Calculated properties

## clean W(110), reaction Hf(NMe2)4 → C8H23HfN4* + H* (by C-H scission; Hf(NMe2)4 = tetrakis(dimethylamido)hafnium) at a full inhibitor layer of CF3C2H4SH (bound by CF3C2H4SH → C3H4SF3* + ½ H2; 6.1 per nm²), supercell area 1.48 nm², p_gas = 10 Pa
transition-state theory on rev-vdW-DF2//r2SCAN+rVV10 results
remark: not checked against measurements; from a constrained structure, not a true saddle; the final products' energy is unknown; with estimated vibrations
log10 of the net turnover frequency in s⁻¹ at 150 °C, neglecting competing reactions: -98.9
log10 of the net turnover frequency in s⁻¹ at 250 °C, neglecting competing reactions: -81.3
log10 of the net turnover frequency in s⁻¹ at 350 °C, neglecting competing reactions: -69.3

## clean Cu(111), reaction HfCl4 → HfCl3* + Cl* at a full inhibitor layer of benzoic acid (bound by PhCOOH → C7H5O2* + ½ H2; 5.4 per nm²), less one molecule per cell,, supercell area 1.48 nm², p_gas = 10 Pa
transition-state theory on rev-vdW-DF2//r2SCAN+rVV10 results
remark: not checked against measurements; from a constrained structure, not a true saddle; the inhibitors move aside, over an unknown barrier; the product can fall back, so it assumes a further step that takes 1 s; the top may be a constrained point on the way into the layer; with estimated vibrations
log10 of the net turnover frequency in s⁻¹ at 150 °C, neglecting competing reactions: -14.8
log10 of the net turnover frequency in s⁻¹ at 250 °C, neglecting competing reactions: -14.2
log10 of the net turnover frequency in s⁻¹ at 350 °C, neglecting competing reactions: -13.9

## Mo(110)-(2×1)-O (0.5 ML, threefold hollow sites), reaction [C6H6N]* + Hf(NMe2)4 → NMe2* + [C6H6N]Hf(NMe2)3 (Hf(NMe2)4 = tetrakis(dimethylamido)hafnium) at a full inhibitor layer of aniline (bound by aniline → C6H6N* + ½ H2; 3.9 per nm²), supercell area 1.82 nm², p_gas = 10 Pa
transition-state theory on rev-vdW-DF2//r2SCAN+rVV10 results
remark: not checked against measurements; from a constrained structure, not a true saddle; the final products' energy is unknown; with estimated vibrations
log10 of the net turnover frequency in s⁻¹ at 150 °C, neglecting competing reactions: -46.9
log10 of the net turnover frequency in s⁻¹ at 250 °C, neglecting competing reactions: -39.4
log10 of the net turnover frequency in s⁻¹ at 350 °C, neglecting competing reactions: -34.2

## amorphous HfO2 with 6.7 OH per 100 Å² of surface, reaction O-[C3H9Si]* + Hf(OiPr)4 → O-Hf(OiPr)3* + [C3H9Si]OiPr (Hf(OiPr)4 = tetraisopropoxohafnium) at a full inhibitor layer of (dimethylamino)trimethylsilane (bound by SiMe3(NMe2) + H* → SiC3H9* + C2H7N; 2.5 per nm²), supercell area 1.19 nm², p_gas = 10 Pa
transition-state theory on HSE06-D3(BJ)//r2SCAN+rVV10 results
remark: not checked against measurements; crowded by its periodic images; one patch of a glass that a learned potential made; with estimated vibrations
log10 of the net turnover frequency in s⁻¹ at 150 °C, neglecting competing reactions: -11.2
log10 of the net turnover frequency in s⁻¹ at 250 °C, neglecting competing reactions: -10.6
log10 of the net turnover frequency in s⁻¹ at 350 °C, neglecting competing reactions: -10.1

## bare cubic TaN(100), distorted, reaction [C2H6N]* + HfCl4 → Cl* + [C2H6N]HfCl3 at a full inhibitor layer of bis(dimethylamino)dimethylsilane (bound by SiMe2(NMe2)2 → SiC4H12N* + C2H6N*; 1.3 per nm²), 1.54 nm² cell, gas at 10 Pa
transition-state theory on rev-vdW-DF2//r2SCAN+rVV10 results
remark: not checked against measurements; from a constrained structure, not a true saddle; in the adsorbed product the ligand only bridges to the surface; its electronic state is in doubt; the ideal slab's distortion is peculiar to this cell; the true top may be higher; with estimated vibrations
log10 of the net turnover frequency in s⁻¹ at 150 °C, neglecting competing reactions: -2.3
log10 of the net turnover frequency in s⁻¹ at 250 °C, neglecting competing reactions: -1.5
log10 of the net turnover frequency in s⁻¹ at 350 °C, neglecting competing reactions: -1.4

## clean Ru(0001), reaction [C6H15O3Si]* + HfCp2Me2 → Me* + [C6H15O3Si]Hf(C5H5)2Me* (HfCp2Me2 = bis(cyclopentadienyl)dimethylhafnium) at a full inhibitor layer of trimethoxy(propyl)silane (bound by Si(nPr)(OMe)3 → SiC6H15O3* + ½ H2; 1.9 per nm²), less one molecule per cell,, supercell area 1.57 nm², p_gas = 10 Pa
transition-state theory on optB88-vdW//r2SCAN+rVV10 results
remark: not checked against measurements; from a constrained structure, not a true saddle; the product can fall back, so it assumes a further step that takes 1 s; with estimated vibrations
log10 of the net turnover frequency in s⁻¹ at 150 °C, neglecting competing reactions: -10.2
log10 of the net turnover frequency in s⁻¹ at 250 °C, neglecting competing reactions: -9.0
log10 of the net turnover frequency in s⁻¹ at 350 °C, neglecting competing reactions: -9.8

## clean TiN(100), reaction CCTBA → Co2(CO)5(C6H10)* + CO* (CCTBA = dicobalt hexacarbonyl tert-butylacetylene) at a full inhibitor layer of aniline (bound by aniline → C6H6N* + ½ H2; 4.5 per nm²), less one molecule per cell,, supercell area 1.78 nm², p_gas = 10 Pa
transition-state theory on optB88-vdW//r2SCAN+rVV10 results
remark: not checked against measurements; the product can fall back, so it assumes a further step that takes 1 s; with estimated vibrations
log10 of the net turnover frequency in s⁻¹ at 150 °C, neglecting competing reactions: -19.6
log10 of the net turnover frequency in s⁻¹ at 250 °C, neglecting competing reactions: -18.8
log10 of the net turnover frequency in s⁻¹ at 350 °C, neglecting competing reactions: -18.2

## α-cristobalite SiO2(101) with 4.9 single silanols per nm², reaction Ru(tmm)(CO)3 → Ru(tmm)(CO)2* + CO (Ru(tmm)(CO)3 = tricarbonyl(trimethylenemethane)ruthenium) at a full inhibitor layer of (dimethylamino)trimethylsilane (bound by SiMe3(NMe2) + H* → SiC3H9* + C2H7N; 2.5 per nm²), less one molecule per cell,, 1.63 nm² cell, gas at 10 Pa
transition-state theory on ωB97M-V//r2SCAN+rVV10 results
remark: not checked against measurements; with estimated vibrations
log10 of the net turnover frequency in s⁻¹ at 150 °C, neglecting competing reactions: -12.4
log10 of the net turnover frequency in s⁻¹ at 250 °C, neglecting competing reactions: -10.0
log10 of the net turnover frequency in s⁻¹ at 350 °C, neglecting competing reactions: -8.4

## amorphous MoO3 with 4.1 OH/nm² (model of the native oxide on Mo), reaction O-H* + Ru(EtCp)2 → O-Ru(EtCp)* + EtCpH (Ru(EtCp)2 = bis(ethylcyclopentadienyl)ruthenium) at a full inhibitor layer of pyridine (bound by pyridine → C5H4N* + H*; 2.0 per nm²), less one molecule per cell,, supercell area 1.46 nm², p_gas = 10 Pa
transition-state theory on HSE06-D3(BJ)//r2SCAN+rVV10 results
remark: not checked against measurements; a structure isn't fully relaxed; from a constrained structure, not a true saddle; one patch of a glass that a learned potential made; with estimated vibrations
log10 of the net turnover frequency in s⁻¹ at 150 °C, neglecting competing reactions: -12.7
log10 of the net turnover frequency in s⁻¹ at 250 °C, neglecting competing reactions: -9.4
log10 of the net turnover frequency in s⁻¹ at 350 °C, neglecting competing reactions: -7.3

## clean Rh(111), reaction Ru(EtCp)2 → Ru(EtCp)* + EtCp* (Ru(EtCp)2 = bis(ethylcyclopentadienyl)ruthenium), supercell area 0.99 nm², p_gas = 10 Pa
transition-state theory on optB88-vdW//r2SCAN+rVV10 results
remark: r2SCAN+rVV10 missed its lab check on sticking probabilities; a higher saddle may lie on the way; crowded by its periodic images; its electronic state is in doubt; r2SCAN+rVV10's magnetism here may be an artefact; the adsorbed molecule has a nearly broken bond
log10 of the net turnover frequency in s⁻¹ at 150 °C, neglecting competing reactions: 4.2
log10 of the net turnover frequency in s⁻¹ at 250 °C, neglecting competing reactions: 4.1
log10 of the net turnover frequency in s⁻¹ at 350 °C, neglecting competing reactions: 4.1
log10 of the net turnover frequency in s⁻¹ at 450 °C, neglecting competing reactions: 4.0

## amorphous Al2O3 with 7.2 OH per 100 Å² of surface, reaction [C6H5O3P]H* + MoCl5 → [C6H5O3P]MoCl4* + HCl at a full inhibitor layer of phenylphosphonic acid (bound by PhPO3H2 + OH* → PC6H6O3* + H2O; 3.6 per nm²), less one molecule per cell,, supercell area 1.11 nm², p_gas = 10 Pa
transition-state theory on HSE06-D3(BJ)//r2SCAN+rVV10 results
remark: not checked against measurements; an unconfirmed saddle; one patch of a glass that a learned potential made; the reference layer relaxed to a lower form; the slab has a lower form; with estimated vibrations
log10 of the net turnover frequency in s⁻¹ at 250 °C, neglecting competing reactions: -11.5
log10 of the net turnover frequency in s⁻¹ at 400 °C, neglecting competing reactions: -9.4
log10 of the net turnover frequency in s⁻¹ at 550 °C, neglecting competing reactions: -8.1

## native-oxide model for ruthenium consisting of a disordered RuO2 layer on Ru(0001) with 3.8 OH per square nanometre, reaction Ru(acac)3 → C15H20O6Ru* + H* (by C-H scission; Ru(acac)3 = tris(acetylacetonato)ruthenium), supercell area 1.57 nm², p_gas = 10 Pa
transition-state theory on rev-vdW-DF2//r2SCAN+rVV10 results
remark: this method missed its lab check on sticking probabilities; a by-product's leaving isn't counted; a product has no bond to the surface, and might desorb; its electronic state is in doubt; one patch of a glass that a learned potential made; the product can fall back, so it assumes a further step that takes 1 s; with estimated vibrations
log10 of the net turnover frequency in s⁻¹ at 150 °C, neglecting competing reactions: -8.4
log10 of the net turnover frequency in s⁻¹ at 250 °C, neglecting competing reactions: -10.2
log10 of the net turnover frequency in s⁻¹ at 350 °C, neglecting competing reactions: -11.3
log10 of the net turnover frequency in s⁻¹ at 450 °C, neglecting competing reactions: -12.2

## monoclinic ZrO2(-111), hydroxylated (4.5 bridging OH per nm²), reaction O-H* + HfCp2Cl2 → O-Hf(C5H5)Cl2* + CpH (HfCp2Cl2 = dichlorobis(cyclopentadienyl)hafnium), supercell area 1.33 nm², p_gas = 10 Pa
transition-state theory on optB88-vdW//r2SCAN+rVV10 results
remark: r2SCAN+rVV10 missed its lab check on sticking probabilities; a higher saddle may lie on the way; a lower path may exist; includes a rearrangement of the surface; other bonds change too
log10 of the net turnover frequency in s⁻¹ at 150 °C, neglecting competing reactions: 2.1
log10 of the net turnover frequency in s⁻¹ at 250 °C, neglecting competing reactions: 3.8
log10 of the net turnover frequency in s⁻¹ at 350 °C, neglecting competing reactions: 3.6
log10 of the net turnover frequency in s⁻¹ at 450 °C, neglecting competing reactions: 3.2

## β-Si3N4(0001) with 6.0 OH and 6.0 NH per nm², carrying the product of O-H* + Ru(PhEt)(Et-chd) → O-Ru(PhEt)(Et-chd·H)*, reaction Ru(PhEt)(Et-chd·H)* + H2 → RuH(PhEt)* + Et-chd·H2, supercell area 1.50 nm², p_gas = 10 Pa
transition-state theory on HSE06-D3(BJ)//r2SCAN+rVV10 results
remark: not checked against measurements; a lower path may exist; the slab has a lower form
log10 of the net turnover frequency in s⁻¹ at 150 °C, neglecting competing reactions: -4.8
log10 of the net turnover frequency in s⁻¹ at 250 °C, neglecting competing reactions: -3.3
log10 of the net turnover frequency in s⁻¹ at 350 °C, neglecting competing reactions: -2.3
log10 of the net turnover frequency in s⁻¹ at 450 °C, neglecting competing reactions: -1.6